Q: What does r2SCAN+rVV10 give for CsMo$_{3}$Te$_{3}$ [P6$_{3}$/m, hexagonal]?
A: The average Bader volume of Cs is 37.2 Å^3, the average Bader volume of Mo is 15.4 Å^3 and the average Bader volume of Te is 40.4 Å^3.

Task: estimate the r2SCAN result for PdPtCuGa [F-43m].
Answer: average Bader volume of Pd 15.4 Å^3, average Bader volume of Pt 18.5 Å^3, average Bader volume of Cu 10.4 Å^3 and average Bader volume of Ga 10.8 Å^3

Task: estimate the r2SCAN+U result for Cs$_{3}$NpBr$_{6}$ [P2$_{1}$/c, monoclinic].
Answer: average Bader volume of Cs 41.4 Å^3, average Bader volume of Np 22.2 Å^3 and average Bader volume of Br 46.1 Å^3

Task: estimate the r2SCAN+U result for Ni$_{2}$PdF$_{6}$ [P4$_{2}$/mnm, tetragonal].
Answer: average Bader volume of Ni 8.9 Å^3, average Bader volume of Pd 14.6 Å^3 and average Bader volume of F 12.7 Å^3

Task: estimate the r2SCAN result for Fr3SeF7 [P4/mbm].
Answer: average Bader volume of Fr 39.6 Å^3, average Bader volume of Se 9.4 Å^3 and average Bader volume of F 16.4 Å^3

Q: What does r2SCAN give for Mo$_{5}$B$_{2}$P [I4/mcm, tetragonal]?
A: The average Bader volume of Mo is 13.3 Å^3, the average Bader volume of B is 8.9 Å^3 and the average Bader volume of P is 14.8 Å^3.

Task: estimate the r2SCAN+U result for CuMg$_{14}$MnO$_{16}$ [Pmmm, orthorhombic].
Answer: average Bader volume of Cu 9.2 Å^3, average Bader volume of Mg 4.5 Å^3, average Bader volume of Mn 8.5 Å^3 and average Bader volume of O 13.8 Å^3

Q: What does r2SCAN give for ErMoB₄ [Pbam, orthorhombic]?
A: The average Bader volume of Er is 13.2 Å^3, the average Bader volume of Mo is 13.1 Å^3 and the average Bader volume of B is 9.0 Å^3.